- substitutional N at the O site in low-density amorphous InGaZnO4 (ρ = 5.53 g/cm³), at an O site originally bonded to Ga at 1.86 Å, Zn at 1.94 Å, In at 2.32 Å, In at 2.40 Å: DFT (r2SCAN) (remark: a learned potential made the glass; not checked against measurements, and a related check on crystals missed; a single hole may be bound too weakly; one site in one model) U_eff 0.21 eV